Simulation summary

In the lab, Tl2S (R-3) shows a band gap of 1.0 eV (approximate). With HSE06 hybrid DFT, we obtain for trigonal Tl2S [P31m] a theoretical direct gap Eg^dir of 1.60 eV. With HSE06 hybrid DFT, we obtain for tetragonal Cu2AgPSe4 [I-42m] an E_form of -0.26 eV/atom. Calculations on trigonal Bi4SiSe7 [P-3m1] with HSE06 hybrid DFT yield a theoretical band gap of 0.80 eV. Calculations on orthorhombic MoBiO4 [Pnna] with HSE06 hybrid DFT yield a theoretical band gap of 0.25 eV.